Calculated properties

Calculations on the (100) face of Cd5S4Se (space group No. 82) (4.6 Å thin film) with DFT-HSE06 yield a valence band maximum below the vacuum level of 6.61 eV.